DFT results

PBE+D3(BJ) predicts that a nanosheet of tantalum disulfide (parallel-stacked bilayer, S on top of S) has a workfunction of 5.9 eV.
vdW-DF-cx gives a nanosheet of niobium disulfide (double layer, 180° relative rotation, S facing a hollow of the other layer) a workfunction of 6.2 eV.